DFT results

GW (G0W0 from PBE) run on rock-salt BaS [Fm-3m], -1% uniaxial strain along [001] finished: calculated band gap = 3.36 eV [measured: unstrained BaS (Fm-3m): band gap 3.78 eV]
GGA-PBE run on NbO4Ti [Pmn21, orthorhombic], +2.4% biaxial strain in the (100) plane, other dimensions held finished: calculated band gap = 0.00 eV
GGA-PBE run on F2OSb2Sr2Ti2 [I4/mmm, tetragonal] finished: calculated band gap = 0.00 eV
PBE+D2 run on Li2Si [R-3m, rhombohedral] finished: calculated band gap = 0.00 eV
r²SCAN+D3(BJ) run on ordered AlSe0.75S0.25 [P3m1, trigonal] finished: calculated band gap = 1.51 eV
r²SCAN+rVV10 run on Bi7AsTe4 [P3m1] finished: calculated band gap = 0.00 eV
GLLB-SC run on platinum(IV) selenide (PtSe2), 2D slab, +1% uniaxial strain in its plane, at right angles to a shortest lattice vector finished: calculated band gap = 1.92 eV
TPSS run on TiVCN [P3m1] finished: calculated band gap = 0.00 eV
GGA-PBEsol run on chromium phosphorus tetrasulfide (CrPS4), 2D slab, -1% biaxial strain in its plane finished: calculated band gap = 0.60 eV
HSE run on ordered SnS0.2Se1.8 [P3m1, trigonal] finished: calculated band gap = 1.03 eV
PBE+D3(BJ) run on Mg3ZnO4 [P-43m], -1.5% biaxial strain in the (001) plane, other dimensions held finished: calculated band gap = 2.69 eV
GW (G0W0 from LDA) run on zinc-blende GaN [F-43m], +1% biaxial strain in the (001) plane finished: calculated band gap = 2.90 eV [measured: unstrained GaN (zincblende, F-43m): band gap 3.3 eV (0 K, direct)]
HSE run on ordered Hf0.25Zr0.25Ti0.5O2 [Pm, monoclinic] finished: calculated band gap = 4.95 eV
MS2 run on In3N2P [Cm, monoclinic], +5.4% shear strain between [001] and [010] finished: calculated band gap = 0.00 eV
GW (G0W0 from PBE) run on 1T-stannic selenide [P-3m1, trigonal] finished: calculated band gap = 0.87 eV [measured: band gap 0.97 eV (trigonal)]
PBE0@PBE run on ordered Cs0.5K0.5Cl [Cmcm, orthorhombic], on the lattice of CsAgCl2 finished: calculated band gap = 6.92 eV